* LaScNi2Al4 (Amm2): DFT-r2SCAN imaginary part of the interband dielectric function at 0.5 eV 50, imaginary part of the interband dielectric function at 0.75 eV 22, imaginary part of the interband dielectric function at 1 eV 34, imaginary part of the interband dielectric function at 1.25 eV 30, imaginary part of the interband dielectric function at 1.5 eV 27, imaginary part of the interband dielectric function at 2 eV 21